We ran DFT (LDA) on the (010) surface of W2MoVO8 in Cmm2 (10.2 Å film) and found that its electronic DOS in a window of about ±0.2 eV centered on the Fermi energy is 0.476 states/eV per atom, its spin polarisation near the Fermi level is 6.45 % and its largest on-site spin moment is 1.090 Bohr magnetons.
We ran N12 on Zn4AgSr5(110) surface in P4/mmm, No. 123 (10.7 Å film) (remark: doubtful) and found that its electronic DOS in a window of about ±0.2 eV centered on the Fermi energy is 0.878 states/eV per atom.
When Pd2Sc3Mg(110) surface in P4/mmm, No. 123 (7.1 Å film) is calculated with DFT (r2SCAN) (remark: doubtful), the electronic DOS in a window of about ±0.2 eV centered on the Fermi energy is 0.913 states/eV per atom.
We ran WC on Fe4ZnGa in C2/m and found that its electronic DOS in a window of about ±0.2 eV centered on the Fermi energy is 0.391 states/eV per atom, its spin polarisation near the Fermi level is 17.55 % and its largest on-site spin moment is 2.259 Bohr magnetons.